Calculated properties

| formula | space group | case | experiment | method | remark | result |
|---|---|---|---|---|---|---|
| GeTiTe3 | No. 148 | freestanding sheet, 1-layer slab | - | rVV10+SOC | - | total magnetic moment per atom 0.07 μB per atom |
| Cd2SeTe | I-42d | Bi substituting for Te, 1 in 8 | - | LMBJ | - | largest single-site spin moment (m_max) 0.331 μ_B |
| Ir8In | No. 139 | - | - | hybrid DFT (HSE06) | - | computed band gap 0.00 eV |
| BaMg6Ga4 | No. 187 | V_Mg^0 center (12-fold site), calculated in a cell of 33 atoms | - | DFT (r2SCAN) | - | average outward movement of the atoms coordinating the defect site -0.033 angstrom; largest host-atom relaxation distance 0.242 angstrom |
| LiUFe4P4 | No. 65 | S_P center (site 1 of 2), 25% S substitution | - | TM | - | electronic DOS in a window of about ±0.4 eV centered on the Fermi energy 0.818 states/eV per atom |
| InAl2NP2 (100) | No. 44 | slab thickness = 7.5 Å | - | vdW-DF2 | doubtful: it includes the strain energy of another functional's geometry | E_surf 0.96 J/m² |
| KZrF5 | Immm | neutral O interstitial, 28-atom cell, from the pure elements | - | hybrid DFT (HSE06) | - | E_f 2.54 eV |
| Ru2CoAg | No. 156 | - | - | DFT (PBEsol) | - | a-axis length 2.688 angstrom; c-axis lattice parameter 8.648 angstrom; ρ_calc 11.32 g cm⁻³; average nearest-neighbor distance 2.563 angstrom; minimum interatomic distance 2.501 angstrom |
| SrAu4CuGa2 | No. 166 | Cd_Cu center, on 1 of 4 sublattice sites | - | PET-OMAD-S (machine-learned potential) | - | substitution energy 0.20 eV |
| NbCoC2 | No. 123 | - | - | r2SCAN+rVV10 | doubtful: it includes the strain energy of another functional's geometry | E_mix (ref. NbC and CoC, both Fm-3m) 163.2 meV atom⁻¹ |
| WGe2 (101) | No. 139 | slab thickness = 6.1 Å | - | DFT-LDA | - | electronic DOS in a window of about ±0.2 eV centered on the Fermi energy 0.658 states/eV per atom |
| gamma-TiAl | No. 123 | Mn_Al center, on 1 of 16 sublattice sites | - | hybrid DFT (HSE06) | doubtful: it includes the strain energy of another functional's geometry | substitution energy 2.51 eV |
| WO2 (110) | No. 225 | slab thickness = 8.6 Å | - | hybrid DFT (HSE06) | - | electronic DOS in a window of about ±0.2 eV centered on the Fermi energy 0.422 states/eV per atom |
| CoAl3 (100) | No. 136 | slab thickness = 9.3 Å | - | DFT (PBEsol) | - | electronic DOS in a window of about ±0.2 eV centered on the Fermi energy 0.520 states/eV per atom |
| 4H-NbSe2 | No. 187 | Na_Nb center (site 1 of 3), on 1 of 16 sublattice sites | - | r2SCAN+D3(BJ) | doubtful: the cells may differ in a second way, such as a distortion that only some of them made, so their differences needn't come from the stated change | electronic DOS in a window of about ±0.4 eV centered on the Fermi energy 0.617 states/eV per atom |
| ZnS | No. 8 | Re_Zn center (site 3 of 5), on 1 of 15 sublattice sites | undoped ZnS (zincblende, F-43m): band gap = 3.68 eV (300 K) | DFT (r2SCAN) | doubtful: a missing or small moment may come from starting with too little spin, or none | computed largest E_g near the Fermi energy 1.128 eV; computed energy gap between occupied and unoccupied states 0.000 eV |
| ScAu8Ga2 (100) | No. 2 | slab thickness = 9.9 Å | - | v2-sregTM | - | electronic DOS in a window of about ±0.2 eV centered on the Fermi energy 0.352 states/eV per atom |
| SrCa5Zn6 (100) | No. 65 | slab thickness = 7.8 Å | - | hybrid DFT (HSE06) | doubtful: it includes the strain energy of another functional's geometry | E_surf 0.68 J/m² |
| ZnVO3 (010) | No. 63 | slab thickness = 5.1 Å | - | DFT (PBEsol) | - | total magnetic moment per atom 0.20 μB per atom |
| CdCN2 | R-3m | (11-20) surface, 8.8 Å film | - | DFT (r2SCAN) | - | E_surf 0.58 J/m² |
| ScPt2Zn | P63/mmc | (10-10) surface, 11.1 Å film | - | hybrid DFT (HSE06) | - | computed band gap 0.00 eV |
| Cd3Hg2ZnSbSe5 | No. 1 | middle dopant–dopant configuration | - | DFT (PBEsol) | doubtful | pair association energy (negative favors association) -0.318 eV |
| HfTe | No. 129 | - | - | rVV10 | - | volume 25.9 Å3/atom |
| CoSeBr | No. 2 | P_Se center, on 1 of 12 sublattice sites | - | rVV10 | - | M_tot per cell 1 μ_B; largest single-site spin moment (m_max) 0.320 μ_B |
| MgCd4Hg3S8 | No. 156 | Hg_Cd^0 center (site 4 of 4), supercell size: 48 atoms, reference: pure elements | - | DFT (PBEsol) | - | E_f 0.92 eV |
| Ca2PdIn | No. 123 | H_i^0 center, calculated in a cell of 32 atoms | - | vdW-DF3-opt2 | - | electronic DOS in a window of about ±0.4 eV centered on the Fermi energy 0.525 states/eV per atom |
| Y8Ti (101) | No. 139 | slab thickness = 8.8 Å | - | DFT (PBEsol) | - | electronic DOS in a window of about ±0.2 eV centered on the Fermi energy 1.733 states/eV per atom |
| CsRhSe2 | No. 160 | - | - | DFT-LDA | - | computed direct gap E_g,dir 0.913 eV |
| Rb3NbSe3Te | No. 160 | Te_Se^0 center, calculated in a cell of 32 atoms | - | hybrid DFT (HSE06) | - | computed largest E_g near the Fermi energy 2.422 eV; computed energy gap between occupied and unoccupied states 2.422 eV |
| HfSnPtSe6 | No. 146 | freestanding sheet, 3 ML | - | HISS | - | computed direct gap E_g,dir 2.140 eV |
| BaMg6Zn4 | No. 187 | - | - | r2SCAN+SOC | - | computed band gap 0.00 eV |
| Ti3Co4Cu | R-3m | neutral Cu-on-Ti antisite (8-fold site), 32-atom cell | - | DFT (r2SCAN) | - | average outward movement of the atoms coordinating the defect site 0.051 angstrom; largest host-atom relaxation distance 0.090 angstrom |